Compound  Case  Theory  Remark  Result
amorphous SiO2 with 4.1 OH/nm²  reaction [C4H9O3P]H* + HfI4 → [C4H9O3P]HfI3* + HI at a full inhibitor layer of butylphosphonic acid (bound by BuPO3H2 + OH* → PC4H10O3* + H2O; 3.4 per nm²), less one molecule per cell,, in-plane cell area 1.45 nm², pressure of the gas 10 Pa  transition-state theory on rev-vdW-DF2//r2SCAN+rVV10  not checked against measurements; a chelated product may be lower; from a constrained structure, not a true saddle; one patch of a glass that a learned potential made; the products lie above the transition state; the slab has a lower form; with estimated vibrations  log10 of the net rate per site in s⁻¹ at 150 °C, for this reaction in the absence of competing ones 4.0; log10 of the net rate per site in s⁻¹ at 250 °C, for this reaction in the absence of competing ones 3.9; log10 of the net rate per site in s⁻¹ at 350 °C, for this reaction in the absence of competing ones 3.9
clean (0001) facet of Ru  reaction BuPO3H2 → O2P(OH)Bu* + H* (by O-H scission; BuPO3H2 = butylphosphonic acid), in-plane cell area 1.01 nm², pressure of the gas 10 Pa  transition-state theory on r2SCAN+rVV10  this method missed its lab check on sticking probabilities  log10 of the net rate per site in s⁻¹ at 150 °C, for this reaction in the absence of competing ones 4.3; log10 of the net rate per site in s⁻¹ at 250 °C, for this reaction in the absence of competing ones 4.3; log10 of the net rate per site in s⁻¹ at 350 °C, for this reaction in the absence of competing ones 4.3; log10 of the net rate per site in s⁻¹ at 450 °C, for this reaction in the absence of competing ones 4.2
bare Cu(111)  reaction Hf(NEtMe)4 → Hf(NEtMe)3* + NEtMe* (Hf(NEtMe)4 = tetrakis(ethylmethylamido)hafnium) at a full inhibitor layer of acetylacetone (enol) (bound by Hacac → C5H7O2* + ½ H2; 2.7 per nm²), less one molecule per cell,, 1.48 nm² cell, gas at 10 Pa  transition-state theory on rev-vdW-DF2//r2SCAN+rVV10  not checked against measurements; an unconfirmed saddle; the inhibitors move aside, over an unknown barrier; the product can fall back, so it assumes a further step that takes 1 s; with estimated vibrations  log10 of the net rate per site in s⁻¹ at 150 °C, for this reaction in the absence of competing ones -25.0; log10 of the net rate per site in s⁻¹ at 250 °C, for this reaction in the absence of competing ones -23.4; log10 of the net rate per site in s⁻¹ at 350 °C, for this reaction in the absence of competing ones -22.3
amorphous Si3N4 with 4.3×10¹⁴ cm⁻² NH2 and 4.3×10¹⁴ cm⁻² NH  reaction NH2* + OctSH → C8H17S* + NH3 (OctSH = 1-octanethiol), in-plane cell area 2.33 nm², pressure of the gas 10 Pa  transition-state theory on rev-vdW-DF2//r2SCAN+rVV10  this method missed its lab check on sticking probabilities; its edge-sharing tetrahedra may be unusually reactive; one patch of a glass that a learned potential made; the slab has a lower form  log10 of the net rate per site in s⁻¹ at 150 °C, for this reaction in the absence of competing ones -5.8; log10 of the net rate per site in s⁻¹ at 250 °C, for this reaction in the absence of competing ones -5.3; log10 of the net rate per site in s⁻¹ at 350 °C, for this reaction in the absence of competing ones -5.0; log10 of the net rate per site in s⁻¹ at 450 °C, for this reaction in the absence of competing ones -4.8
clean (110) facet of W  reaction C2H3O2* + NH3 → AcOH + NH2* at a full inhibitor layer of acetic acid (bound by AcOH → C2H3O2* + ½ H2; 7.4 per nm²), in-plane cell area 1.48 nm², pressure of the gas 10 Pa  transition-state theory on optB88-vdW//r2SCAN+rVV10  r2SCAN+rVV10 missed its lab check on layers' densities and losses; the loss may only thin the layer  log10 of the net rate per site in s⁻¹ at 150 °C, for this reaction in the absence of competing ones -17.4; log10 of the net rate per site in s⁻¹ at 250 °C, for this reaction in the absence of competing ones -13.9; log10 of the net rate per site in s⁻¹ at 350 °C, for this reaction in the absence of competing ones -11.5; log10 of the net rate per site in s⁻¹ at 450 °C, for this reaction in the absence of competing ones -9.7
H-passivated Si(100)-2×1 with each dimer atom bonded to one H  reaction SiHCl3 → SiHCl2* + Cl* (opening one of the surface's Si-Si bonds), in-plane cell area 1.18 nm², pressure of the gas 10 Pa  transition-state theory on ωB97M-V//r2SCAN+rVV10  r2SCAN+rVV10 missed its lab check on sticking probabilities; a lower path may exist; with estimated vibrations  log10 of the net rate per site in s⁻¹ at 150 °C, for this reaction in the absence of competing ones -26.3; log10 of the net rate per site in s⁻¹ at 250 °C, for this reaction in the absence of competing ones -21.2; log10 of the net rate per site in s⁻¹ at 350 °C, for this reaction in the absence of competing ones -17.7; log10 of the net rate per site in s⁻¹ at 450 °C, for this reaction in the absence of competing ones -15.1
amorphous HfO2 with 6.7 OH per nm²  reaction C3H7O* + H* → iPrOH at a full inhibitor layer of isopropanol (bound by iPrOH + OH* → C3H7O* + H2O; 5.0 per nm²), 1.19 nm² cell  transition-state theory on r2SCAN+rVV10  this method missed its lab check on layers' densities and losses; one patch of a glass that a learned potential made; the loss may only thin the layer  log10 of the net rate per site in s⁻¹ at 150 °C, for this reaction in the absence of competing ones 4.9; log10 of the net rate per site in s⁻¹ at 250 °C, for this reaction in the absence of competing ones 7.5; log10 of the net rate per site in s⁻¹ at 350 °C, for this reaction in the absence of competing ones 9.0; log10 of the net rate per site in s⁻¹ at 450 °C, for this reaction in the absence of competing ones 9.9
clean (110) facet of Mo  reaction Hf(MeCp)2Me(OMe) → Hf(MeCp)2(OMe)* + Me* (Hf(MeCp)2Me(OMe) = methoxo(methyl)bis(methylcyclopentadienyl)hafnium), in-plane cell area 1.12 nm², pressure of the gas 10 Pa  transition-state theory on r2SCAN+rVV10  this method missed its lab check on sticking probabilities; crowded by its periodic images; the adsorbed molecule has a nearly broken bond; with estimated vibrations  log10 of the net rate per site in s⁻¹ at 150 °C, for this reaction in the absence of competing ones 0.8; log10 of the net rate per site in s⁻¹ at 250 °C, for this reaction in the absence of competing ones 3.0; log10 of the net rate per site in s⁻¹ at 350 °C, for this reaction in the absence of competing ones 3.9; log10 of the net rate per site in s⁻¹ at 450 °C, for this reaction in the absence of competing ones 4.0
bare TiN(100) slab  reaction Ru(tmm)(CO)3 → Ru(tmm)(CO)2* + CO* (Ru(tmm)(CO)3 = tricarbonyl(trimethylenemethane)ruthenium) at a full inhibitor layer of butanal (bound by butanal → C4H7O* + ½ H2; 5.6 per nm²), in-plane cell area 1.78 nm², pressure of the gas 10 Pa  transition-state theory on r2SCAN+rVV10  not checked against measurements; a higher saddle may lie on the way; from a constrained structure, not a true saddle; its electronic state is in doubt; the inhibitors move aside, over an unknown barrier; the product can fall back, so it assumes a further step that takes 1 s; with estimated vibrations  log10 of the net rate per site in s⁻¹ at 150 °C, for this reaction in the absence of competing ones -27.2; log10 of the net rate per site in s⁻¹ at 250 °C, for this reaction in the absence of competing ones -23.8; log10 of the net rate per site in s⁻¹ at 350 °C, for this reaction in the absence of competing ones -22.1
amorphous Al2O3 with 7.2 OH/nm²  reaction [C6H6N]* + GaMe3 → Me* + [C6H6N]GaMe2 (GaMe3 = trimethylgallium) at a full inhibitor layer of aniline (bound by aniline + OH* → C6H6N* + H2O; 4.5 per nm²), in-plane cell area 1.11 nm², pressure of the gas 10 Pa  transition-state theory on optB88-vdW//r2SCAN+rVV10  not checked against measurements; from a constrained structure, not a true saddle; one patch of a glass that a learned potential made; the slab has a lower form; with estimated vibrations  log10 of the net rate per site in s⁻¹ at 150 °C, for this reaction in the absence of competing ones -26.8; log10 of the net rate per site in s⁻¹ at 250 °C, for this reaction in the absence of competing ones -22.4; log10 of the net rate per site in s⁻¹ at 350 °C, for this reaction in the absence of competing ones -19.3
amorphous WO3 with 4.1 × 10¹⁴ OH/cm² (model of W native oxide)  reaction O-H* + Hf(NMe2)4 → O-Hf(NMe2)3* + HNMe2 (Hf(NMe2)4 = tetrakis(dimethylamido)hafnium) at a full inhibitor layer of bis(dimethylamino)dimethylsilane (bound by SiMe2(NMe2)2 + 2 H* → SiC4H13N* + C2H7N; 2.0 per nm²), less one molecule per cell,, in-plane cell area 1.46 nm², pressure of the gas 10 Pa  transition-state theory on rev-vdW-DF2//r2SCAN+rVV10  not checked against measurements; from a constrained structure, not a true saddle; one patch of a glass that a learned potential made; the true top may be higher; with estimated vibrations  log10 of the net rate per site in s⁻¹ at 150 °C, for this reaction in the absence of competing ones -9.9; log10 of the net rate per site in s⁻¹ at 250 °C, for this reaction in the absence of competing ones -9.1; log10 of the net rate per site in s⁻¹ at 350 °C, for this reaction in the absence of competing ones -8.5